Computed values

Calculations on Ba₄O₃F [Pm-3m, cubic] with DFT (PBEsol) yield a V/N of 20.4 Å3/atom.

With r²SCAN+D3(BJ), we obtain for In₄AsP₃ [Pm-3m, cubic] (+2% uniaxial strain along [110], other dimensions held) a near-Fermi-level density of states (DOS, window half-width ≈ 0.2 eV) of 0.572 states/eV per atom.

Calculations on HfSn2PtS8 [C2/m] (+3% biaxial strain in the (100) plane) with DFT-LDA yield a calculated band gap of 0.41 eV.

With RS-DDH, we obtain for Be2SnGeAs4 [I-4] (+2% biaxial strain in the (001) plane, other dimensions held) a calculated E_g (direct) of 1.449 eV.

Calculations on CaRhSn [P4/nmm, tetragonal] with HSE12s yield a V/N of 23.2 Å3/atom.

Calculations on TiNb3S8 [R3m] with HSE06+D3(BJ) yield a V/N of 18.2 Å3/atom.

With DFT (PBEsol), we obtain for cubic TiC (-1.5% uniaxial strain along [001]) an electron-phonon resistivity at 300 K of 11.9 μΩ-cm. When unstrained TiC (NaCl type, Fm-3m) is measured, the resistivity is 52 μΩ cm (298 K).

Calculations on Bi₄Sb₂Se₃ [P-3m1, trigonal] with rVV10 yield a CBM effective mass of 0.06 m_e.

Calculations on CaScNi₂Al₄ [Amm2, orthorhombic] (on the lattice of YScNi2Al4) with hybrid DFT (HSE06) yield a near-Fermi-level density of states (DOS, window half-width ≈ 0.2 eV) of 0.403 states/eV per atom.

Calculations on LaSc₂O₄I [P4/mmm, tetragonal] with DFT-LDA (remark: doubtful: the cell isn't fully relaxed) yield a CBM effective mass of 0.72 m_e.

With PET-OMat-S (machine-learned potential), we obtain for LaZn₂GaAl [Imm2, orthorhombic] a V/N of 20.0 Å3/atom.

With DFT-LDA, we obtain for MgRh₂PtB [P4/mmm, tetragonal] a near-Fermi-level density of states (DOS, window half-width ≈ 0.2 eV) of 0.727 states/eV per atom.